{"compound": "RuPtGaAl", "space_group": "F-43m", "method": "vdW-DF", "remark": "without LO-TO splitting", "maximum zone-center phonon frequency (no LO-TO splitting) [cm^-1]": 266}
{"compound": "LiBaAs", "space_group": "P-6m2", "method": "PET-MAD-S 1.6 (machine-learned potential)", "remark": "without LO-TO splitting", "maximum zone-center phonon frequency (no LO-TO splitting) [cm^-1]": 345}
{"compound": "LiAlO2", "space_group": "I-42d", "system": "on the lattice of LiGaO2", "method": "PBEsol", "remark": "without LO-TO splitting", "maximum zone-center phonon frequency (no LO-TO splitting) [cm^-1]": 722}
{"compound": "SrLiAs", "space_group": "P-6m2", "method": "PBEsol", "remark": "without LO-TO splitting", "maximum zone-center phonon frequency (no LO-TO splitting) [cm^-1]": 406}
{"compound": "Pd2PtAl", "space_group": "P4/mmm", "method": "PET-OMat-S (machine-learned potential)", "remark": "without LO-TO splitting", "maximum zone-center phonon frequency (no LO-TO splitting) [cm^-1]": 318}
{"compound": "Y2Cu2Sn", "space_group": "Cmmm", "method": "HSE06", "remark": "without LO-TO splitting", "maximum zone-center phonon frequency (no LO-TO splitting) [cm^-1]": 187}
{"compound": "NbW4Mo", "space_group": "C2/m", "method": "r2SCAN", "remark": "without LO-TO splitting", "maximum zone-center phonon frequency (no LO-TO splitting) [cm^-1]": 272}
{"compound": "Mg2PbGeP4", "space_group": "I-4", "system": "on the lattice of Mg2PbGeAs4", "method": "r2SCAN", "remark": "without LO-TO splitting", "maximum zone-center phonon frequency (no LO-TO splitting) [cm^-1]": 322}